First-principles data

compound & space group & case & functional & remark & result \\
\hline
O4 Ti1 V1 & No. 119 & - & LAK & - & DOS within ~0.4 eV of E_F 0.434 states/eV per atom; near-E_F spin polarization 99.65 %; highest spin moment of any atom 1.055 μB \\
Mo1 Nb1 S3 Se1 & No. 8 & Bi_{Se} (next to 3 Mo), 1 in 6 & OFR2 & - & DOS within ~0.4 eV of E_F 0.445 states/eV per atom; near-E_F spin polarization 0.00 %; highest spin moment of any atom 0.036 μB \\
Ti3CrC4 & R-3m & - & HSE06 & - & DOS within ~0.4 eV of E_F 0.201 states/eV per atom; near-E_F spin polarization 50.20 %; highest spin moment of any atom 2.176 μB \\
B6 Mo1 V2 & No. 191 & - & BLYP & - & DOS within ~0.4 eV of E_F 0.434 states/eV per atom \\
S2 Sc5 Se2 Si1 & No. 12 & - & AM05 & - & DOS within ~0.4 eV of E_F 0.457 states/eV per atom \\
N8 Sc5 Ti3 & No. 166 & - & HSEsol & - & DOS within ~0.4 eV of E_F 0.205 states/eV per atom \\
Al2 As1 B4 N5 & No. 8 & Si_{Al} (site 1 of 2), 1 in 8 & PBEsol & doubtful: the cell isn't fully relaxed & DOS within ~0.4 eV of E_F 0.058 states/eV per atom \\
Te4 Ti5 & No. 87 & Zn_{Ti} (12-fold site), 1 in 15 & PBEsol & - & DOS within ~0.4 eV of E_F 0.775 states/eV per atom \\
Al5 W1 & No. 15 & - & SG4 & - & DOS within ~0.4 eV of E_F 0.266 states/eV per atom \\
HfTa2NbN4 & P3m1 & neutral Ta vacancy (site 2 of 2), 32-atom cell & vdW-DF-cx & - & DOS within ~0.4 eV of E_F 0.282 states/eV per atom \\
6R-TaS2 & - & - & PBEsol & - & DOS within ~0.4 eV of E_F 0.513 states/eV per atom \\
Ba1 Sn2 Zn1 & No. 15 & Au_{Zn}, 1 in 8 & r²SCAN & - & DOS within ~0.4 eV of E_F 0.295 states/eV per atom \\
Bi1 O4 Ru1 & No. 14 & - & r²SCAN & - & DOS within ~0.4 eV of E_F 0.593 states/eV per atom \\
Hf1 S6 Ta1 Zr1 & No. 156 & Cr_{Ta}, 1 in 4 & PBEsol & doubtful: the run may have ended in a false, metastable or unconverged electronic or spin state & DOS within ~0.4 eV of E_F 0.326 states/eV per atom; net spin magnetisation per cell 0.000 μB; highest spin moment of any atom 0.000 μB \\
YFeGe2 & R-3m & neutral Ge-on-Fe antisite, 32-atom cell & optB86b-vdW & not the ground state & DOS within ~0.4 eV of E_F 0.741 states/eV per atom; near-E_F spin polarization -26.22 %; net spin magnetisation per cell 6.224 μB; highest spin moment of any atom 1.486 μB \\
In1 O4 W1 & No. 14 & - & r²SCAN-L & - & DOS within ~0.4 eV of E_F 0.415 states/eV per atom \\
Rh1 Si2 & No. 12 & Ni_{Rh}, 1 in 12 & HSE06 & doubtful & DOS within ~0.4 eV of E_F 0.183 states/eV per atom \\
Co2 Ga1 Sc3 & No. 123 & - & HSE06 & - & DOS within ~0.4 eV of E_F 0.321 states/eV per atom; near-E_F spin polarization 27.59 %; highest spin moment of any atom 1.518 μB \\
L12 FePd3 & - & Ag_{Pd}, 1 in 24 & HSE12 & - & DOS within ~0.4 eV of E_F 0.307 states/eV per atom; near-E_F spin polarization -17.63 %; net spin magnetisation per cell 36.22 μB; highest spin moment of any atom 3.914 μB \\
Sn5Te7 & P-3m1 & - & rVV10 & - & DOS within ~0.4 eV of E_F 0.601 states/eV per atom; C11 47.59 GPa; C12 34.06 GPa; C13 33.65 GPa; C33 40.70 GPa; C44 0.93 GPa \\
Ag3 Ge1 S4 & No. 121 & - & HSE06 & - & DOS within ~0.4 eV of E_F 0.496 states/eV per atom \\
Pt4 Sc1 Sr2 Zn3 & No. 115 & Zn_{Sc} (q = 0), 40-atom cell & r²SCAN & - & DOS within ~0.4 eV of E_F 0.370 states/eV per atom \\
Nb1 Si2 Ta2 & No. 127 & Sc_{Nb}, 1 in 6 & PBEsol & - & DOS within ~0.4 eV of E_F 0.515 states/eV per atom \\
Ta3NbMoS10 & R3m & neutral S vacancy (site 6 of 10), 45-atom cell & HSE06+D3(BJ) & - & DOS within ~0.4 eV of E_F 0.393 states/eV per atom \\